## CaLu2O4 in Cmcm
r²SCAN results
min. optical phonon freq. at Γ (imag. as negative): 35.87 cm-1
isotropic average of the lattice thermal conductivity tensor at 300 K: 6.997 W/(m K)
directionally averaged lattice thermal conductivity at 300 K without isotope scattering: 7.014 W/(m K)

## monoclinic Hf2Ga2O7 in C2/m
r²SCAN results
V/N: 12.4 Å³ per atom

## Ag4Ge2S2Te3Se in P1
PET-OMat-S (machine-learned potential) results
compression modulus: 40 GPa

## tetragonal AlGa4Sb4As in I-4m2
AM05 results
V/N: 27.7 Å³ per atom

## triclinic SnZn2SiSbP3 in P1
GGA-PBEsol results
compression modulus: 72 GPa

## HfZr3GeSi in C2
HSE results
density of states N(E) averaged over approximately E_F ± 0.4 eV: 0.396 states/eV per atom
largest normal-mode wavenumber at the simulation cell's Brillouin-zone center: 326.4 cm-1
mixing energy relative to Hf4GeSi and Zr4GeSi in the I422 structure: 0.424 meV per atom

## α-quartz SiO2 in P3221, +1.5% uniaxial strain along [0001], other dimensions held
LDA results
strain-induced change in total energy: 0.538 meV per atom
σ (uniaxial, tension positive): 1.485 GPa

## tetragonal PbAgTeF in P4/nmm, at 6 GPa
r²SCAN results
min. optical phonon freq. at Γ (imag. as negative): 47.94 cm-1
mean clamped-ion dielectric constant: 10.24
polarization-averaged long-wavelength refractive index: 3.201

## tetragonal AlScCu2Se4 in I-42m
HSE results
conduction-band effective mass: 0.92 m0

## orthorhombic ordered Mo1.5W0.5N in Pmm2, -1% uniaxial strain along [001]
PET-OMat-S (machine-learned potential) results
min. optical phonon freq. at Γ (imag. as negative): 109.1 cm-1

## orthorhombic WSi2C3 in Imm2, +1.5% uniaxial strain along [001], other dimensions held
GGA-PBEsol results
remark: without LO-TO splitting
highest-frequency Γ mode without LO–TO splitting: 738 cm-1

## rhombohedral La2SbTe in R-3m
r²SCAN+SOC results
density of states N(E) averaged over approximately E_F ± 0.2 eV: 0.460 states/eV per atom
mean Fermi velocity ⟨v_F⟩: 5.950 10⁵ m/s

## Sr3Sc4O9 in R3
MACE-MPA-0 (machine-learned potential) results
min. optical phonon freq. at Γ (imag. as negative): 63.68 cm-1

## AgCoSe2 in I-42d
GGA-PBEsol results
enthalpy of formation: -0.04 eV per atom

## orthorhombic Sb2Ga2PAs3 in Pmm2
r²SCAN+SOC results
V/N: 27.0 Å³ per atom

## tetragonal CdSe in P4_2/mnm
r²SCAN results
density: 5.240 g/cm3
mean nearest-neighbor separation: 2.629 Å
lattice parameter a: 7.448 Å
cell parameter along the c axis: 4.373 Å
mean Se-site bond distance (CN = 4): 2.661 Å
experimental value: CdSe (hexagonal 6mm, P63mc): density = 5.684 g/cm³